Within the study of adsorption in HSE06 (starting from r2SCAN's structures), the (100) surface of BaSrTi2O6 (I4mm) is found to have an adsorption energy of F by HSE06 of 0.53 eV.

Within the study of adsorption in HSE06 (starting from r2SCAN's structures), the (001) surface of Ruddlesden-Popper SrLa2Al2O7 (I4/mmm) is found to have an adsorption energy of F by HSE06 of 0.87 eV.

Within the study of adsorption in HSE06 (starting from r2SCAN's structures), Sr₂Ga₂O₅ (100) (Pbca, #61) is found to have an adsorption energy of F by HSE06 of 0.48 eV.

La₃GaO₆ (110) (Cmc2₁, #36) was studied in the study of adsorption in HSE06 (starting from r2SCAN's structures), where its adsorption energy of F by HSE06 equals 0.63 eV.